Computed values

- Mo2SeTe3 in C2/m, nanosheet, 2L: HSE06 calculated energy band gap 1.5 eV
- Mo4Cr5 in I4/mmm: r²SCAN E_f 0.2 eV per atom
- CeIr2Sn2 in Cmme, La substituting for Ce, 1 in 6: GGA-PBEsol (remark: doubtful) M_tot per cell 3.622 Bohr magnetons
- FrAsSe3 in P21, (100) surface, 14.8 Å film: r²SCAN CBM depth below vacuum 3.1 eV
- YGaCu2O4 in Imm2: LDA+U (remark: doubtful: it includes the strain energy of another functional's geometry) mixing energy relative to YCuO2 and GaCuO2 in the P63/mmc structure 94.97 meV/atom
- AgFeRh4AlGa in I-4m2: PBEsol+DMFT largest lasting magnetic moment of any d shell in the paramagnetic regime 2.963 Bohr magnetons, maximum instantaneous local moment of a d shell 3.103 Bohr magnetons
- AuCu5 in P-62m, (10-10) facet, 11.7 Å thick: HSE06 (remark: doubtful) E_vac − EF 4.3 eV
- W2FeB2 in P4/mbm: PBEsol+SOC magnetic moment per atom 0.3 μB/atom
- UCoP2 in P4/nmm, (100) facet, 7.3 Å thick: GGA-PBEsol near-Fermi-level density of states (DOS, window half-width ≈ 0.2 eV) 1.625 states/eV per atom, spin polarisation in the vicinity of the Fermi level 46.92 %, largest local magnetic moment (spin contribution) 1.260 Bohr magnetons
- LaAgCdP2 in P3m1, cobalt substituting for silver, 1/9 substitution: WC (remark: doubtful: it includes the strain energy of another functional's geometry) substitution energy E_sub 0.8 eV
- Nb3S4 in P63/m, iridium substituting for niobium, 1/12 substitution: r2SCAN+rVV10 (remark: doubtful: it includes the strain energy of another functional's geometry) substitution energy E_sub 3.3 eV
- K2NaIrCl6 in I4/m, F substituting for Cl (2-fold site), 1 in 18: SevenNet-l3i5 (machine-learned potential) substitution energy E_sub -1.3 eV
- SrMg4Ga2 in Cmmm, (100) surface, 6.8 Å film: r²SCAN near-Fermi-level density of states (DOS, window half-width ≈ 0.2 eV) 0.741 states/eV per atom
- Zr3In2Al in P4/mmm: HSE06 near-Fermi-level density of states (DOS, window half-width ≈ 0.4 eV) 0.506 states/eV per atom
- PbHfO3 in P21/m, (010) facet, 10.3 Å thick: LDA (remark: doubtful: it includes the strain energy of another functional's geometry) E_surf 1.0 J m⁻²
- MoSi2-type Au2Al, lead substituting for aluminum, 1/9 substitution: HSE06 near-Fermi-level density of states (DOS, window half-width ≈ 0.4 eV) 0.234 states/eV per atom
- Sr2Rh4AgSn3 in P-4m2, neutral missing rhodium atom (site 1 of 3), pure-element reservoirs, 30-atom supercell: GGA-PBEsol energy of formation 1.3 eV
- InSnI3 in C2/m: MACE-MPA-0+D3(BJ) (machine-learned potential) mean atomic volume 39 Å^3/atom
- Sb3AsS6, selenium substituting for sulfur (site 4 of 6) in a sheet, 1/18 substitution: TASK (remark: doubtful) CBM depth below vacuum 3.9 eV
- Cd2Hg2SSe3 in P3m1: HISS calculated max. energy gap near EF 0.918 eV, calculated energy separation between the highest filled and lowest empty states 0.918 eV
- Sc9Ga3O2 in P-3m1, neutral missing gallium atom (site 2 of 2), pure-element reservoirs, 28-atom supercell: TM (remark: doubtful: it includes the strain energy of another functional's geometry) energy of formation 3.2 eV
- Sr3Al3Ge2NbO14 in P321: GGA-PBEsol E_f -2.7 eV per atom
- AgCu5 in Cmmm: PET-OMAD-S (machine-learned potential) VRH shear modulus G 47.21 GPa, VRH Young's modulus 127.9 GPa, Poisson's ratio νH in the Hill approximation 0.354, polycrystalline longitudinal sound velocity 4.663 km s⁻¹, isotropic aggregate VS 2.216 km s⁻¹, θD^el 321.9 K
- La2CuAuIn6 in Amm2: PBEsol+SOC near-Fermi-level density of states (DOS, window half-width ≈ 0.4 eV) 0.349 states/eV per atom